Calculations on a surface Hf atom (bonded to 5 F and 2 O, and to C of the adsorbate; 0.8 Å below the adsorbate-free surface's top heavy atom) beside intact adsorbed MgCp2 on surface-fluorinated (-111)-oriented monoclinic HfO2 (fluorine areal density 18.3 nm⁻²) (coverage = 0.76/nm2) with r²SCAN ΔSCF on r²SCAN+rVV10 geometries (remark: its lab check passed, but had no case like this; the surface is metastable, as it has a lower form; partly dissociated, with a bond stretched by over 18%; a bond of the surface opens; less sure for a transition metal in a compound) yield an initial-state part of BE(Hf 4f7/2) − BE(substrate Hf 4f7/2) of 1.33 eV.